DFT results

InGaZnO4 (amorphous), In atom (bonded to 6 O; 3.65 Å from the defect) at an O vacancy (charge +2; the missing O was bonded to 1 In, 1 Ga and 1 Zn; nearest metals Zn at 2.3 Å, In at 2.6 Å, Ga at 2.7 Å, Zn at 3.2 Å and In at 3.4 Å)
functional: DFT (r2SCAN)
remark: such values missed their lab check, which had only other elements; a learned potential made the glass
C_Q(¹¹⁵In): -129 MHz
electric field gradient asymmetry parameter: 0.51

gas-phase formation of AlH(C2H5)2 and AlH2(C2H5) from Al(C2H5)3 and AlH3 via ligand exchange
functional: transition-state theory with Eckart tunneling on PBE0-D3(BJ)//ωB97X-D3(BJ)
remark: not checked against measurements; in ωB97M-V at 300 °C it's limited by collisions, so only an upper bound; overstated, as the saddle lies below the reactants; the pair may be trapped as a complex
base-10 logarithm of the limiting high-pressure rate constant k∞ in cm³ molecule⁻¹ s⁻¹ at 100 °C: -9.4
base-10 logarithm of the limiting high-pressure rate constant k∞ in cm³ molecule⁻¹ s⁻¹ at 200 °C: -9.3
base-10 logarithm of the limiting high-pressure rate constant k∞ in cm³ molecule⁻¹ s⁻¹ at 300 °C: -9.3
base-10 logarithm of the limiting high-pressure rate constant k∞ in cm³ molecule⁻¹ s⁻¹ at 400 °C: -9.3

tetragonal Al4Ca (#139), missing calcium atom
functional: LAK + defect scattering theory
remark: not checked against measurements
isotropic average of the dilute-limit defect resistivity per at.%: 5.97 μΩ cm per at.%

diffusion of the interstitial H along the Σ3 (112)[1-10] symmetric tilt grain boundary in CsCl-type IrAl
functional: DFT (PBEsol)
remark: not checked against measurements
segregation energy relative to the same defect in bulk IrAl (negative = favourable): -0.97 eV

Li–Hg pair (neutral atoms, isolated), lowest-lying state found, taken as positive with the positive pole at Hg
functional: scalar-relativistic r2SCAN
electric dipole moment at an internuclear distance of 1.5 Å: -2.68 D
electric dipole moment at an internuclear distance of 1.6 Å: -2.68 D
electric dipole moment at an internuclear distance of 1.8 Å: 1.10 D
electric dipole moment at an internuclear distance of 2 Å: 0.44 D
electric dipole moment at an internuclear distance of 2.2 Å: -0.03 D
electric dipole moment at an internuclear distance of 2.4 Å: -0.35 D

the gas-phase ion-pair formation e⁻ + IrCp(CO)(OH2) → IrCp(OH2)⁻ (as loosely held pieces) + CO⁺ + e⁻
functional: r2SCAN-D4//ωB97X-D3(BJ)
remark: not checked against measurements
0 K thermochemical threshold energy: 16.18 eV

pristine Ru(0001), reaction Ta(NtBu)(NMe2)3 → Ta(NtBu)(NMe2)2* + NMe2* (Ta(NtBu)(NMe2)3 = (tert-butylimido)tris(dimethylamido)tantalum), supercell area 1.01 nm², p_gas = 10 Pa
functional: transition-state theory on r2SCAN+rVV10
remark: this method missed its lab check on sticking probabilities; crowded by its periodic images; the product can fall back, so it assumes a further step that takes 1 s
log10 of the net turnover frequency in s⁻¹ at 150 °C, neglecting competing reactions: 4.1
log10 of the net turnover frequency in s⁻¹ at 250 °C, neglecting competing reactions: 3.9
log10 of the net turnover frequency in s⁻¹ at 350 °C, neglecting competing reactions: 3.7
log10 of the net turnover frequency in s⁻¹ at 450 °C, neglecting competing reactions: 3.4

monoclinic hafnium(IV) oxide (#14), complex formed by the oxygen self-interstitial and the oxygen self-interstitial, charge -1, spin 1/2, about C1 symmetry, nucleus: Hf with 8 O at 2.06 to 2.31 Å, 2.09 Å from the atom with the most spin
functional: PBEsol on HSE06 geometries
remark: this charge is never the stable one
N↑ − N↓ in the atom's Voronoi cell: -0.010 electrons